Simulation summary

Crystal	Symmetry	Case	Theory	net magnetization [Bohr magnetons per atom]
Co3Ni2Al5	P4/mmm	(101) surface, 11.1 Å film	GGA-PBEsol	0.08